DFT results

Compound	Symmetry	Theory	net magnetization [μB per atom]
manganese telluride	I-4m2, tetragonal	PBE	0.00
L12 Fe3Pd	-	vdW-DF-cx	2.08